Relaxed structures from a DFT study of the ligand transfer F* + SiHCl(CH3)2 → H* + SiFCl(CH3)2, which hands H to a top Si atom (originally bonded to 3 O and 1 F) on α-cristobalite SiO2(101) with 4.9 F per nm²

They can include metastable forms and reference structures, such as a clean host or a free molecule. Learned potentials proposed many of the starting structures, and made any amorphous part.

A slab (C2ClF8H15O56Si33), relaxed in r2SCAN+rVV10 with the first 40 atoms held:
115
Lattice="12.8567 0 0 -2.0524 12.6918 0 0 0 25" pbc="T T F"
H 7.08 2.814 6
H 3.353 5.987 6
H -0.375 9.16 6
H 8.755 12.333 6
H 1.73 0.184 6.474
H 10.859 3.357 6.474
H 7.132 6.53 6.474
H 3.405 9.703 6.474
O 5.86 1.102 7.332
O 2.133 4.275 7.332
O 11.262 7.448 7.332
O 7.535 10.621 7.332
Si 6.589 2.542 7.355
Si 2.862 5.715 7.355
Si -0.866 8.888 7.355
Si 8.264 12.061 7.355
Si 2.254 0.295 7.843
O 9.267 0.518 7.774
Si 11.383 3.467 7.843
O 5.539 3.691 7.774
Si 7.656 6.64 7.843
O 1.812 6.864 7.774
Si 3.929 9.813 7.843
O 10.941 10.037 7.774
O 0 2.816 7.898
O 9.129 5.989 7.898
O 5.402 9.162 7.898
O 1.675 12.335 7.898
Si 5.232 0.017 8.345
O 2.383 1.84 8.29
Si 1.505 3.19 8.345
O 11.512 5.013 8.29
Si 10.634 6.363 8.345
O 7.785 8.186 8.29
Si 6.907 9.536 8.345
O 4.058 11.358 8.29
O 7.806 2.577 8.414
O 4.078 5.75 8.414
O 0.351 8.923 8.414
O 9.481 12.096 8.414
Si 9.104 1.719 8.845
Si 5.377 4.892 8.847
Si 1.649 8.065 8.843
Si 10.779 11.238 8.845
O 10.408 2.674 8.866
O 6.681 5.847 8.865
O 2.953 9.019 8.866
O -0.774 12.193 8.866
O 5.259 0.646 9.834
O 1.533 3.821 9.832
O 10.667 6.991 9.834
O 6.939 10.164 9.834
O 8.904 1.123 10.33
O 5.178 4.3 10.333
O 1.44 7.474 10.329
O 10.58 10.642 10.33
Si 4.709 0.363 11.323
O 0.236 2.104 11.31
Si 0.983 3.536 11.321
O 9.378 5.275 11.317
Si 10.114 6.712 11.324
O 5.658 8.44 11.315
Si 6.389 9.88 11.323
O 1.919 11.617 11.313
O 3.656 1.507 11.747
O -0.059 4.693 11.743
O 9.07 7.869 11.737
O 5.339 11.033 11.737
Si 9.514 1.272 11.821
Si 5.79 4.442 11.825
Si 2.063 7.624 11.813
Si -1.665 10.794 11.82
O 10.985 0.61 11.889
O 7.264 3.79 11.884
O 3.532 6.965 11.86
O -0.195 10.131 11.89
O 9.661 2.824 12.24
O 2.209 9.174 12.241
O -1.521 12.347 12.237
Si 12.492 0.988 12.304
Si 8.77 4.161 12.309
O 5.924 5.994 12.251
Si 5.036 7.33 12.304
Si 1.313 10.506 12.308
O 5.926 0.399 12.382
O 2.198 3.567 12.378
O 11.327 6.749 12.387
O 7.603 9.924 12.385
O 8.531 0.494 12.831
Si 3.504 2.724 12.799
O 4.818 3.644 12.824
Si -0.22 5.908 12.793
O 1.076 6.857 12.827
Si 8.907 9.076 12.798
O 10.209 10.02 12.833
Si 5.177 12.242 12.796
F 12.533 1.559 13.769
F 8.812 4.729 13.773
F 5.053 7.918 13.762
F 1.349 11.073 13.774
F 3.289 2.15 14.242
F -0.408 5.336 14.243
F 8.705 8.491 14.236
F 4.968 11.658 14.234
H 3.128 5.417 14.264
H 3.24 8.138 15.594
Si 3.12 5.672 15.729
H 1.564 7.566 15.661
C 2.571 7.414 16.059
H 1.044 4.478 16.246
Cl 5.093 5.446 16.316
H 2.438 3.401 16.408
C 2.076 4.412 16.596
H 2.544 7.615 17.132
H 2.083 4.583 17.674

A slab (C2ClF8H15O56Si33), relaxed in r2SCAN+rVV10 with the first 40 atoms held:
115
Lattice="12.8567 0 0 -2.0524 12.6918 0 0 0 25" pbc="T T F"
H 7.08 2.814 6
H 3.353 5.987 6
H -0.375 9.16 6
H 8.755 12.333 6
H 1.73 0.184 6.474
H 10.859 3.357 6.474
H 7.132 6.53 6.474
H 3.405 9.703 6.474
O 5.86 1.102 7.332
O 2.133 4.275 7.332
O 11.262 7.448 7.332
O 7.535 10.621 7.332
Si 6.589 2.542 7.355
Si 2.862 5.715 7.355
Si -0.866 8.888 7.355
Si 8.264 12.061 7.355
Si 2.254 0.295 7.843
O 9.267 0.518 7.774
Si 11.383 3.467 7.843
O 5.539 3.691 7.774
Si 7.656 6.64 7.843
O 1.812 6.864 7.774
Si 3.929 9.813 7.843
O 10.941 10.037 7.774
O 0 2.816 7.898
O 9.129 5.989 7.898
O 5.402 9.162 7.898
O 1.675 12.335 7.898
Si 5.232 0.017 8.345
O 2.383 1.84 8.29
Si 1.505 3.19 8.345
O 11.512 5.013 8.29
Si 10.634 6.363 8.345
O 7.785 8.186 8.29
Si 6.907 9.536 8.345
O 4.058 11.358 8.29
O 7.806 2.577 8.414
O 4.078 5.75 8.414
O 0.351 8.923 8.414
O 9.481 12.096 8.414
Si 9.104 1.719 8.845
Si 5.376 4.892 8.844
Si 1.65 8.065 8.845
Si 10.779 11.237 8.846
O 10.407 2.674 8.866
O 6.681 5.846 8.866
O 2.953 9.02 8.864
O -0.775 12.193 8.865
O 5.254 0.645 9.836
O 1.534 3.82 9.832
O 10.666 6.99 9.835
O 6.939 10.164 9.834
O 8.903 1.123 10.329
O 5.172 4.296 10.328
O 1.451 7.471 10.329
O 10.578 10.643 10.331
Si 4.705 0.355 11.326
O 0.247 2.09 11.303
Si 0.98 3.53 11.319
O 9.369 5.27 11.307
Si 10.11 6.706 11.322
O 5.655 8.436 11.307
Si 6.386 9.877 11.322
O 1.919 11.609 11.315
O -0.077 4.674 11.739
O 9.065 7.861 11.736
O 5.338 11.029 11.738
Si 9.514 1.27 11.82
O 3.653 1.5 11.757
Si 5.787 4.437 11.816
Si 2.061 7.615 11.822
Si -1.668 10.787 11.823
O 10.985 0.61 11.887
O 7.259 3.779 11.875
O 3.535 6.963 11.877
O -0.199 10.127 11.891
O 9.659 2.823 12.241
O 5.927 5.987 12.246
O 2.201 9.166 12.245
O -1.526 12.339 12.246
Si 12.494 0.984 12.303
Si 8.764 4.156 12.3
Si 5.041 7.327 12.303
Si 1.31 10.5 12.313
O 5.925 0.395 12.382
O 2.196 3.568 12.378
O 11.319 6.735 12.39
O 7.599 9.918 12.385
O 8.531 0.492 12.828
Si 3.499 2.724 12.799
O 4.817 3.643 12.823
Si -0.228 5.889 12.792
O 1.072 6.826 12.81
Si 8.903 9.068 12.797
O 10.204 10.011 12.832
Si 5.177 12.239 12.795
F 12.533 1.566 13.763
F 8.793 4.729 13.765
F 5.098 7.907 13.764
F 1.344 11.08 13.773
F -0.426 5.305 14.234
F 8.694 8.481 14.234
F 4.975 11.661 14.236
F 3.29 2.169 14.252
H 3.277 5.469 14.325
Si 3.188 5.804 15.771
Cl 2.363 7.707 15.838
H 5.525 6.571 16.002
H 1.057 4.636 16.199
H 5.35 4.867 16.45
C 4.885 5.854 16.516
H 2.448 3.603 16.552
C 2.056 4.62 16.634
H 4.837 6.134 17.57
H 1.973 4.87 17.693

A slab (C2ClF8H15O56Si33), relaxed in r2SCAN+rVV10 with the first 40 atoms held:
115
Lattice="12.8567 0 0 -2.0524 12.6918 0 0 0 25" pbc="T T F"
H 7.08 2.814 6
H 3.353 5.987 6
H -0.375 9.16 6
H 8.755 12.333 6
H 1.73 0.184 6.474
H 10.859 3.357 6.474
H 7.132 6.53 6.474
H 3.405 9.703 6.474
O 5.86 1.102 7.332
O 2.133 4.275 7.332
O 11.262 7.448 7.332
O 7.535 10.621 7.332
Si 6.589 2.542 7.355
Si 2.862 5.715 7.355
Si -0.866 8.888 7.355
Si 8.264 12.061 7.355
Si 2.254 0.295 7.843
O 9.267 0.518 7.774
Si 11.383 3.467 7.843
O 5.539 3.691 7.774
Si 7.656 6.64 7.843
O 1.812 6.864 7.774
Si 3.929 9.813 7.843
O 10.941 10.037 7.774
O 0 2.816 7.898
O 9.129 5.989 7.898
O 5.402 9.162 7.898
O 1.675 12.335 7.898
Si 5.232 0.017 8.345
O 2.383 1.84 8.29
Si 1.505 3.19 8.345
O 11.512 5.013 8.29
Si 10.634 6.363 8.345
O 7.785 8.186 8.29
Si 6.907 9.536 8.345
O 4.058 11.358 8.29
O 7.806 2.577 8.414
O 4.078 5.75 8.414
O 0.351 8.923 8.414
O 9.481 12.096 8.414
Si 9.104 1.719 8.845
Si 5.376 4.892 8.844
Si 1.65 8.065 8.845
Si 10.779 11.237 8.846
O 10.408 2.674 8.866
O 6.681 5.846 8.866
O 2.953 9.02 8.865
O -0.774 12.192 8.865
O 5.253 0.642 9.836
O 1.534 3.821 9.832
O 10.665 6.992 9.834
O 6.94 10.169 9.832
O 8.905 1.123 10.33
O 5.173 4.298 10.33
O 1.45 7.469 10.328
O 10.579 10.642 10.332
Si 4.711 0.362 11.33
O 0.262 2.091 11.315
Si 0.987 3.535 11.322
O 9.381 5.274 11.319
Si 10.117 6.712 11.324
O 5.664 8.441 11.307
Si 6.391 9.883 11.321
O 1.923 11.617 11.333
O -0.075 4.673 11.742
O 9.069 7.864 11.74
O 5.341 11.033 11.739
Si 9.522 1.271 11.818
O 3.661 1.51 11.758
Si 5.794 4.443 11.816
Si 2.067 7.614 11.817
Si -1.663 10.786 11.822
O 10.994 0.613 11.88
O 7.266 3.784 11.87
O 3.544 6.966 11.864
O -0.193 10.125 11.885
O 9.664 2.823 12.239
O 5.936 5.993 12.245
O 2.206 9.165 12.239
O -1.519 12.338 12.245
Si 12.502 0.982 12.305
Si 8.77 4.157 12.303
Si 5.046 7.332 12.3
Si 1.312 10.497 12.318
O 5.936 0.407 12.379
O 2.207 3.584 12.376
O 11.333 6.749 12.383
O 7.607 9.927 12.381
O 8.543 0.492 12.83
Si 3.507 2.734 12.8
O 4.826 3.65 12.827
Si -0.222 5.893 12.791
O 1.087 6.818 12.809
Si 8.907 9.073 12.798
O 10.211 10.011 12.835
Si 5.184 12.245 12.795
F 12.534 1.556 13.769
F 8.792 4.719 13.772
F 5.096 7.917 13.76
F 1.338 11.06 13.784
F -0.43 5.315 14.234
F 8.69 8.49 14.236
F 4.978 11.67 14.236
F 3.293 2.178 14.251
H 3.425 5.576 14.357
Si 3.227 5.916 15.792
Cl 2.277 7.761 15.798
H 1.151 4.614 16.081
H 5.468 6.868 16.181
H 2.575 3.672 16.54
C 2.116 4.663 16.586
H 5.418 5.149 16.598
C 4.863 6.089 16.644
H 1.94 4.912 17.634
H 4.721 6.346 17.696
